| Formula | Functional | Remark | Result | measured |
|---|---|---|---|---|
| AlGaAs$_2$(110)/TiSi interface | r2SCAN with HSE06 band edges | this method failed a lab check: a barrier's change between two contacts on one III–V crystal; this method failed a lab check: a barrier's change between two nitrides or other such compounds on Si or Ge | Schottky barrier height for electrons 0.86 eV; Schottky barrier height for holes 0.88 eV | - |
| film of CuPd(110) on KCl(110) (rock salt type) | r2SCAN+rVV10 with HSE06 band edges | - | Schottky barrier height for electrons 2.86 eV | - |
| NbP(001) contact to ZnF$_2$(100) | r2SCAN+rVV10 with HSE06 band edges | this method failed a lab check: a barrier's change between two metals on one substrate | Schottky barrier height for electrons 1.91 eV; Schottky barrier height for holes 4.25 eV | - |
| film of a-Sn$_2$Ta$_2$O$_9$ on GaN | r2SCAN with hybrid band edges | a learned potential made the glass; this method failed a lab check: barrier for electrons | conduction band offset (insulator minus the semiconductor) 0.24 eV | - |
| WSi2 on Si(111), with segregated Te | r2SCAN with HSE06 band edges | this method failed its lab check | Schottky barrier height for electrons 0.42 eV; Schottky barrier height for holes 0.70 eV | - |
| monolayer GaTe on Sn(101) | r2SCAN+rVV10 with HSE06 band edges | this method failed a lab check: a barrier's change between two contacts, against spectra | Schottky barrier height for electrons 0.602 eV; Schottky barrier height for holes 1.52 eV | - |
| β-Ga$_2$O$_3$(100)/NiGa interface | r2SCAN with HSE06 band edges | this method failed its lab check | Schottky barrier height for electrons 1.11 eV; Schottky barrier height for holes 3.08 eV | - |
| HfTe$_3$(001) contact to XeF$_4$(10$\bar{2}$) | r2SCAN+rVV10 with HSE06 band edges | this method failed a lab check: a barrier's change between two metals on one substrate | Schottky barrier height for electrons 0.26 eV; Schottky barrier height for holes 4.39 eV | - |
| 3C-SiC(110)/Ti$_2$Pd interface | r2SCAN with HSE06 band edges | this method failed its lab check | Schottky barrier height for electrons 0.16 eV; Schottky barrier height for holes 2.06 eV | - |
| GaN(10$\bar{1}$0)/ErAs interface | r2SCAN with HSE06 band edges | this method failed its lab check; 4f levels left out | Schottky barrier height for electrons 1.05 eV; Schottky barrier height for holes 2.11 eV | - |
| Pnma Pt2Ge3(100) on P63/mmc Sc2O2S(0001) | r2SCAN+rVV10 with HSE06 band edges | this method failed a lab check: a barrier's change between two metals on one substrate | Schottky barrier height for electrons 1.39 eV; Schottky barrier height for holes 1.85 eV | - |
| Fm-3m Ni(110) on P-4m2 AlInAs2(100) [zincblende (110)] | r2SCAN+rVV10 with HSE06 band edges | this method failed a lab check: a barrier's change between two metals on one substrate | Schottky barrier height for electrons 0.59 eV; Schottky barrier height for holes 0.81 eV | - |
| YCu$_5$(0001) contact to FeGa$_3$(111) | r2SCAN+rVV10 with HSE06 band edges | this method failed a lab check: a barrier's change between two metals on one substrate | Schottky barrier height for electrons 0.33 eV; Schottky barrier height for holes 0.59 eV | - |
| Zr$_3$Al$_3$C$_5$(0001) contact to SrBi$_2$Ta$_2$O$_9$(100) | r2SCAN+rVV10 with HSE06 band edges | this method failed a lab check: a barrier's change between two metals on one substrate | Schottky barrier height for electrons 0.38 eV; Schottky barrier height for holes 3.36 eV | - |
| tetragonal YSi$_2$(001) contact to Ga$_2$AsP(001) [zincblende (100)] | r2SCAN+rVV10 with HSE06 band edges | this method failed a lab check: a barrier's change between two metals on one substrate | Schottky barrier height for electrons 0.82 eV; Schottky barrier height for holes 0.94 eV | - |
| SrGa$_4$(112) contact to MgB$_4$(101) | r2SCAN+rVV10 with HSE06 band edges | this method failed a lab check: a barrier's change between two metals on one substrate | Schottky barrier height for electrons 1.04 eV; Schottky barrier height for holes -0.37 eV | - |
| VSi2 on ZnS(110) | r2SCAN with HSE06 band edges | this method failed a lab check: a barrier's change between two contacts on one III–V crystal; this method failed a lab check: a barrier's change between two nitrides or other such compounds on Si or Ge | Schottky barrier height for electrons 1.80 eV; Schottky barrier height for holes 1.56 eV | - |
| Er5Si3 on ZnO(0001) | r2SCAN with HSE06 band edges | this method failed its lab check; 4f levels left out | Schottky barrier height for electrons -0.21 eV; Schottky barrier height for holes 2.71 eV | - |
| Ti5Si3 on N-terminated diamond(111) | r2SCAN with HSE06 band edges | this method failed its lab check | Schottky barrier height for electrons 0.55 eV; Schottky barrier height for holes 4.75 eV | - |
| CrB on ZnTe(001) | r2SCAN with HSE06 band edges | this method failed its lab check | Schottky barrier height for electrons 1.58 eV; Schottky barrier height for holes 0.38 eV | - |
| amorphous Sc0.8Y0.2O1.5 on SiGe3 | r2SCAN with hybrid band edges | a learned potential made the glass; this method failed its lab check | conduction band offset (insulator minus the semiconductor) 2.352 eV; valence band offset (barrier for holes from the semiconductor into the insulator) 2.785 eV | - |
| Bi$_3$Se$_4$(0001) contact to ZnSnF$_6$(01$\bar{1}$2) | r2SCAN+rVV10 with HSE06 band edges | this method failed a lab check: a barrier's change between two metals on one substrate | Schottky barrier height for electrons 0.15 eV; Schottky barrier height for holes 6.18 eV | - |
| ScSi(010) contact to Cu$_3$NbS$_4$(110) | r2SCAN+rVV10 with HSE06 band edges | this method failed a lab check: a barrier's change between two metals on one substrate | Schottky barrier height for electrons 0.94 eV; Schottky barrier height for holes 1.64 eV | - |
| Au on CdSe(10-10) | r2SCAN with HSE06 band edges | this method failed a lab check: a barrier's change between two contacts on one III–V crystal; this method failed a lab check: a barrier's change between two nitrides or other such compounds on Si or Ge | Schottky barrier height for electrons 0.41 eV; Schottky barrier height for holes 1.00 eV | Au on CdSe: Schottky barrier for electrons 0.49 eV (298 K, vacuum-cleaved surface, photoresponse) |